formula	space group	case	theory	remark	result
tetragonal PbSe<sub>4</sub>Sr<sub>3</sub>	P4/mmm	biaxial ε<sub>∥</sub> = +1%, (001) plane	GGA-PBEsol	doubtful	orientationally averaged electronic relative permittivity ε<sub>r</sub>,∞ 7.956; zero-frequency electronic refractive index (directional average) 2.821
tetragonal Ag<sub>2</sub>Co<sub>5</sub>	I4/mmm	-	MACE-MPA-0 (machine-learned potential)	without LO-TO splitting	top zone-centre optical mode 205 cm^-1
rhombohedral Hg<sub>4</sub>S<sub>3</sub>Se<sub>2</sub>Zn	R3m	-	Stillinger-Weber (force field)	-	G<sub>VRH</sub> 24.61 GPa; E<sub>VRH</sub> 65.66 GPa; stiffness matrix element C11 102.6 GPa; stiffness matrix element C12 49.88 GPa; stiffness matrix element C13 46.05 GPa; stiffness matrix element C33 105.2 GPa
tetragonal Nb<sub>3</sub>Sc<sub>2</sub>Zn	P4/mmm	at the lattice parameters of Zr<sub>3</sub>Sc<sub>2</sub>Zn	GGA-PBEsol	without LO-TO splitting	top zone-centre optical mode 177 cm^-1
K2TeS3	Cc	-	HISS	-	calculated direct gap E<sub>g</sub>,dir 3.631 eV
orthorhombic MoNi	Pmma	+6.75% shear, axes [001] and [100]	r²SCAN	-	near-Fermi-level density of states (DOS, window half-width ≈ 0.2 eV) 0.859 states/eV per atom; average v<sub>F</sub> 3.311 10⁵ m/s; energy relative to the unstrained structure 19.78 meV/atom; σ<sub>shear</sub> 7.006 GPa
cubic AgZn<sub>2</sub>Zr	F-43m	-	MACE-MPA-0 (machine-learned potential)	without LO-TO splitting	top zone-centre optical mode 180 cm^-1
CaLa2SnC	P4/mmm	-	HSE06	-	near-Fermi-level density of states (DOS, window half-width ≈ 0.4 eV) 0.168 states/eV per atom; ω<sub>max</sub>(Γ) of the simulation cell 433.4 cm^-1
ScPt2Zn	I4/mmm	-	MACE-MPA-0 (machine-learned potential)	-	formation energy per atom -0.98 eV/atom
orthorhombic AgGeLaMgSi	C222<sub>1</sub>	-	r²SCAN	-	avg. distance from Ge to its 5 NNs 2.657 angstrom
tetragonal Nb<sub>5</sub>Ni	P4/mmm	-	GGA-PBEsol	-	near-Fermi-level density of states (DOS, window half-width ≈ 0.2 eV) 1.181 states/eV per atom; G<sub>VRH</sub> 35.09 GPa; E<sub>VRH</sub> 99.16 GPa; stiffness matrix element C11 250.0 GPa; stiffness matrix element C12 185.5 GPa; stiffness matrix element C13 141.1 GPa
rhombohedral InO<sub>3</sub>Sb	R3c	-	GGA-PBEsol	-	orientationally averaged electronic relative permittivity ε<sub>r</sub>,∞ 5.013; zero-frequency electronic refractive index (directional average) 2.239; double refraction (n<sub>e</sub> − n<sub>o</sub>) -0.101